CdInPSe in R3m | AFQMC | cohesive energy: 2.995 eV/atom
CuLiNaPS4 in I-4, #82 | hybrid DFT (HSE06) | formation energy: -0.82 eV/atom